First-principles data

Task: estimate the ωB97M-V//ωB97X-D3(BJ) result for the gas-phase dissociation Hf(NMe2)3(NEtMe)⁺ → Hf(NMe2)3 + NEtMe⁺ (rearranged) (remark: not checked against measurements).
Answer: energy change on dissociation at 0 K 2.45 eV

Task: estimate the HSE06 on r²SCAN geometries result for an O atom (bonded to 3 In and 1 Ga at 2.06 to 2.28 Å) in amorphous In-Ga-Zn oxide (In:Ga:Zn = 2:1:1) (defect-free, quenched sample 1) (remark: such values missed their lab check; a learned potential made the glass).
Answer: C_Q(¹⁷O) -1.97 MHz

Task: estimate the PBEsol ΔSCF on r²SCAN+rVV10 geometries result for a surface O atom (bonded to Zn and Ga, and to Si of the adsorbate; 0.5 Å below the adsorbate-free surface's top heavy atom) beside reacted SiH2Cl2 (split into ClH2Si (on O) and Cl (on Ga)) on am-InGaZnO₄ with a surface OH concentration of 6.9 per nm² (coverage 0.86 × 10¹⁴ cm⁻²) (remark: its lab check passed, but had no case like this; one small patch, and a learned potential made the glass; the surface is metastable, as it has a lower form; other products may be lower).
Answer: binding energy Eb of the oxygen 1s level with respect to the vacuum level of the surface without adsorbates (calibrated to one measured line) 536.36 eV and oxygen 1s core-electron binding energy shift (ΔCEBE) from the same level in the substrate 1.72 eV

Task: estimate the rev-vdW-DF2//r²SCAN+rVV10 result for the etch step (*Ge)(*Si)(*SiF)SiF + F2(g) → (*Ge)(*Si)SiF2 + *SiF2 (F2 breaking the Si-Si dimer bond; Ge in place of one of the site's Si neighbours) on (2×1)-reconstructed Si(100) carrying one F on every dimer atom (surface area of 1.18 nm² per cell) (remark: not checked against measurements).
Answer: ΔE from the separated reactants to the product -8.01 eV

Task: estimate the DFT (PBEsol) result for the tetragonal polymorph of Hf₀.₅Zr₀.₅O₂ (P42/nmc) with 12.5% of its cation sites taken by Y and 12.5% by Ta (unstressed, disorder represented by a single Hf₁₂Zr₁₂Y₄Ta₄O₆₄ quasirandom cell) (remark: the same calculation in r2SCAN+rVV10 missed its lab check).
Answer: energy relative to the polar orthorhombic Pca2_1 phase 5.5 meV per formula unit

Task: estimate the RPBE//r²SCAN+rVV10 result for the reaction GaCl2* + F* → Ga vacancy + GaFCl2(g) at a top Ga atom (originally bonded to 5 F) on 5-coordinated surface site of GaF₃ (01-12) (surface area of 2.01 nm² per cell) (remark: not checked against measurements; a state may be metastable).
Answer: energy required for desorption of the etch product 0.88 eV

Task: estimate the r²SCAN+rVV10 result for the band of the in-plane vibration of H bonded to three Ru (2 modes per cell) at the reacting site before the step Cl* + H* → HCl (earlier: HCl dissociates at a bond to H) on adsorbate-free Ru(0001) (in-plane cell area of 1.0 nm²) (remark: such values missed their lab check in r2SCAN+rVV10).
Answer: lowest harmonic normal-mode frequency within the band 791 cm⁻¹ and ω_harm (highest mode of the band) 813 cm⁻¹

Q: What does r²SCAN ΔSCF on r²SCAN+rVV10 geometries give for a Br atom (bonded to In of the surface) of reacted HBr (split into Br (on In) and H (on P)) on clean InP(110) surface (coverage 0.68 × 10¹⁴ cm⁻²) (remark: its lab check passed, but had no case like this; other products may be lower)?
A: The binding energy Eb of the bromine 3d5/2 level with respect to the vacuum level of the surface without adsorbates (calibrated to one measured line) is 72.87 eV.

Q: What does transition-state theory on HSE06-D3(BJ)//r²SCAN+rVV10 give for the reaction O-H* + Ru(EtCp)2 → O-Ru(EtCp)* + EtCpH (Ru(EtCp)2 = bis(ethylcyclopentadienyl)ruthenium) at a full inhibitor layer of butanethiol (bound by BuSH + OH* → C4H9S* + H2O; 3.0 per nm²), less one molecule per cell, on hydroxylated monoclinic ZrO2(-111), with 4.5 bridging OH per nm² (1.33 nm² cell, gas at 10 Pa) (remark: not checked against measurements; from a constrained structure, not a true saddle; with estimated vibrations)?
A: The Arrhenius activation energy Ea with the adsorbed state as initial state, T = 250 °C is 2.80 eV, the log10 of the rate constant from the adsorbed state in s⁻¹ at 250 °C is -14.5 and the lg of the reactive collision probability at the surface at 250 °C is -21.2.

Task: estimate the PBEsol on HSE06 geometries result for a Si vacancy defect in zincblende SiGe (an ordered alloy, charge +1, spin 1/2, about C3v symmetry, nucleus: Ge with 4 Si at 2.40 to 2.41 Å, 4.0 Å from the atom with the most spin, mean of 3 alike) (remark: sensitive to the k-mesh; the isotropic part lacks core polarization).
Answer: ⁷³Ge Fermi contact hyperfine interaction -8.00 MHz and anisotropic ⁷³Ge hyperfine coupling constant b (A∥ = a + 2b) -1.90 MHz

Task: estimate the ωB97X-D3(BJ) result for gaseous InF3(NHMe2) (name: (dimethylamine)trifluoroindium).
Answer: zero-point vibrational energy 2.762 eV

Task: estimate the scalar-relativistic Hartree-Fock result for an isolated pair of neutral Zn and As atoms (lowest electronic state found, spin-unrestricted) (remark: unlike r2SCAN's).
Answer: net number of unpaired electrons at 2 Å 3

Task: estimate the r²SCAN + T-matrix and Boltzmann transport result for a Co interstitial in diamond (C) (defect charge -1, carrier-phonon scattering not included) (remark: this method missed its lab check on dopants that give free carriers; rough, as it's largely extrapolated to long waves).
Answer: phonon heat conductivity for 1 × 10²¹ defects per cubic centimeter at room temperature 110 W/mK

Task: estimate the scalar-relativistic r²SCAN result for an isolated pair of neutral Rh and Sb atoms (lowest electronic state found).
Answer: energy difference ΔE between the second-lowest and lowest electronic configurations found at a separation of 0.35 Å 0.80 eV, energy difference ΔE between the second-lowest and lowest electronic configurations found at a separation of 0.45 Å 0.02 eV, energy difference ΔE between the second-lowest and lowest electronic configurations found at a separation of 0.5 Å 0.14 eV, energy difference ΔE between the second-lowest and lowest electronic configurations found at a separation of 0.6 Å 0.58 eV, energy difference ΔE between the second-lowest and lowest electronic configurations found at a separation of 0.7 Å 0.90 eV and energy difference ΔE between the second-lowest and lowest electronic configurations found at a separation of 0.9 Å 0.49 eV

Q: What does HSE06 hybrid DFT give for the vacancy-C pair (v_O–C_Al) in corundum (Al₂O₃) (0 charge state, S = 1/2, symmetry close to C1) (remark: this charge is never the stable one)?
A: The integrated spin density summed over all Al sites is 0.06 electrons, the integrated spin density summed over all C sites is 0.76 electrons and the integrated spin density summed over all O sites is 0.18 electrons.

Q: What does r²SCAN+rVV10 give for Rh grown pseudomorphically on the clean (100) surface of cubic TaN (2-ML overlayer) (remark: includes a change of the substrate itself; a form with a torn or sheared substrate is lower; a soft, vacancy-free slab, unlike the real crystal; the slab's layers can slide, which moves energies by 0.2 eV)?
A: The Φ is 4.38 eV, the shortest interfacial bond length to substrate N is 2.13 Å, the atoms-in-molecules (AIM) charge per atom of the first layer is -0.32 e, the absolute value of the Hirshfeld-projected spin moment per atom, top layer is 1.51 μB and the top-layer εd relative to EF is -1.72 eV.

Q: What does r²SCAN+rVV10 give for an isolated slab with 8 metal-atom layers built from bulk P42/nmc Hf₀.₅Zr₀.₅O₂ in the (100) orientation (indices for lattice parameters 3.6, 3.6 and 5.2 Å, cation planes alternately Hf and Zr, ε_biaxial = -3%, pristine surfaces) (remark: not checked against measurements; the film left that phase as it relaxed, and what it became depends on the search)?
A: The effective coordination number in cation layer 7, counted from the surface with the higher vacuum level is 6.5 and the effective coordination number in cation layer 8, counted from the surface with the higher vacuum level is 5.5.

Task: estimate the r²SCAN on r²SCAN+rVV10 geometries result for a surface Si atom (bonded to 3 Co and Si, and to C of the adsorbate; level with the adsorbate-free surface's top heavy atom) beside intact adsorbed HCHO on adsorbate-free (111) surface of CoSi₂ with Si/Co/Si as its top three atomic layers (coverage 0.91 × 10¹⁴ cm⁻²).
Answer: ground-state q_Bader(Si) 0.90 e and atoms-in-molecules (AIM) charge on Si with the core vacancy present and its charge counted -0.09 e

Q: What does ωB97X-D3(BJ) give for the product complex of the gas-phase ligand exchange CuCl + SiH2I2 → CuI + SiH2ClI (singlet)?
A: The Si–Cl separation for the bond created by the reaction is 2.02 Å and the silicon-chlorine bond order from Mayer analysis for the bond that the reaction forms is 1.24.

Q: What does rev-vdW-DF2 give for the dissociation of SiCl₂N(CH₃)₂* into SiClN(CH₃)₂* and Cl* on Si-terminated hexagonal MoSi₂(10-11) (remark: this method missed its lab check)?
A: The energy barrier for the surface reaction from the adsorbed initial state is 0.34 eV.

Q: What does scalar-relativistic r²SCAN give for the Xe–Hf pair (neutral atoms, isolated) (b = 0 trajectory on the lowest electronic state found, as a function of relative translational energy) (remark: not checked against measurements)?
A: The r_min(E = 300 eV) is 1.006 Å, the r_min(E = 1000 eV) is 0.747 Å and the r_min(E = 3000 eV) is 0.551 Å.

Q: What does RPBE on r²SCAN+rVV10 geometries give for free-standing monolayer 1H-MoS₂ with one Nb_Mo substitutional defect and one adsorbed Pt atom (remark: the same calculation in r2SCAN+rVV10 missed its lab check)?
A: The depth of the deepest binding site below the free-atom energy (positive if bound) is 2.55 eV, the energy at the top of the pass-through barrier, relative to the atom far from the sheet is 1.78 eV, the relative energy of the deepest site (zero: adatom on pristine sheet) is -0.42 eV and the transition-state energy for passing through the sheet, relative to an adatom on the pristine sheet is 3.92 eV.

Q: What does r2SCAN meta-GGA give for the F-Ge pair (Fᵢ–Ge_Si) in α-quartz SiO₂ (charge state -1)?
A: The net Bader charge of one oxygen atom located 3.2 Å from the centre of the defect is -1.63 e, the net Bader charge of one silicon atom located 3.4 Å from the centre of the defect is 3.27 e, the net Bader charge of one oxygen atom located 3.6 Å from the centre of the defect is -1.63 e, the net Bader charge of one oxygen atom located 3.8 Å from the centre of the defect is -1.63 e and the net Bader charge of one silicon atom located 4.0 Å from the centre of the defect is 3.25 e.

Task: estimate the r²SCAN-D4//ωB97X-D3(BJ) result for the gas-phase abstraction Ru(cymene)(chd) + H → Ru(cyclo[C(CH(CH3)2)CHCHC(CH2)CHCH])(chd) + H2 (chd: 1,3-cyclohexadiene, cymene: p-cymene) (remark: the same calculation in ωB97M-V missed its lab check on transition metals' reaction enthalpies).
Answer: heat of reaction ΔH at 298 K -70.4 kJ/mol

Task: estimate the r²SCAN-D4//rev-vdW-DF2 result for the sublimation In2(C7H10F6NO2)2(Me)4(s) → In2(C7H10F6NO2)2(Me)4(g) (C7H10F6NO2 has SMILES COCCNCC([O-])(C(F)(F)F)C(F)(F)F) (2 formula units per primitive cell of the P21/c molecular crystal) (remark: the same calculation in rev-vdW-DF2 missed its lab check on differences between like compounds).
Answer: sublimation energy at 0 K without ZPE 151.7 kJ/mol, molar enthalpy of sublimation at T = 298 K 145.1 kJ/mol and static sublimation energy (D4 dispersion term only) 90.4 kJ/mol

Task: estimate the DFT (PBEsol) result for Ga-substituted wurtzite Al₀.₇₅Sc₀.₂₅N (16.7% cation-site substitution) ((0001) epitaxial film, 0% biaxial strain, alloy modeled by one Al₂₈Sc₁₂Ga₈N₄₈ SQS, polarization reversal of 48 formula units along the lowest path found without constraints) (remark: not checked against measurements).
Answer: switching barrier Eb 77.9 meV per formula unit

Q: What does r²SCAN+rVV10 on r²SCAN geometries give for an interstitial Tl solute atom in hydrogen-containing amorphous silicon nitride (SiN:H, 20% H) (mean over the most stable site of each cell) (remark: not checked against measurements; the glass is a bond-switching model; the guest binds to a flaw of the glass in some cells)?
A: The (+3/+1) CTL above the VBM is 0.39 eV and the (+1/0) CTL above the VBM is 2.84 eV.

Task: estimate the PBEsol ΔSCF on r²SCAN+rVV10 geometries result for a B atom (in BCl2; bonded to 2 Cl, and to 3 Mo of the surface) of the adsorbed product of the step BCl3 → BCl2* + Cl* on bare Mo(110) (coverage 0.89 per nm²) (remark: its lab check passed, but had no case like this; the product may have lower forms).
Answer: binding energy of the B 1s photoemission line (zero at the Fermi level, calibrated using one measured line) 190.04 eV

Task: estimate the HSE06 hybrid DFT result for an O vacancy with added NH near the interface of amorphous HfO2 on amorphous In2O3 (1.3 Å into the amorphous In2O3 from interface 1) (remark: one site in one model; shallow levels aren't counted; the passivant doesn't stay bonded at the defect; includes a wider rearrangement of the stack).
Answer: stable charge state at the a-In₂O₃ VBM 4 e and stable charge q with the Fermi energy at the amorphous In₂O₃ conduction-band edge 0.00 e

Q: What does HSE06 hybrid DFT give for a vacancy of O next to a vacancy of O in HfO2 (Pca21) (charge +1, spin 1/2, on the O site with 3 Hf at a mean 2.10 Å and the O site with 4 Hf at a mean 2.18 Å, about C1 symmetry, nucleus: Hf with 5 O at 2.01 to 2.20 Å, 3.92 Å from the atom with the most spin) (remark: the electron may be partly the host's own)?
A: The atomic spin population (Voronoi partitioning) is 0.155 electrons, the spin-up minus spin-down p occupation in the atom's PAW sphere is 0.003 electrons and the integrated d spin density inside the atomic PAW sphere is 0.063 electrons.

Q: What does B3LYP-D4/C-PCM with no outer waters give for [Hf(C₂H₃O₂)(OH)(H₂O)₄]²⁺(aq) (pentagonal bipyramidal, singlet, ligand bound by 2 carboxyl O; ligand, in any protonation state: acetate)?
A: The O-H bond distance (most positive H) is 0.973 Å, the zero point energy EZP is 420.0 kJ/mol and the coordination number of the Hf center is 7.

Task: estimate the DFT (PBEsol) result for NiSi (Pnma) (MnP structure with b < a < c, under uniaxial tensile stress in the [001] direction) (remark: not well converged with the k-mesh, so an early peak may not be real).
Answer: true stress in tension at 6.2% strain 6.38 GPa, true stress in tension at 7.5% strain 7.70 GPa and true stress in tension at 10% strain 10.9 GPa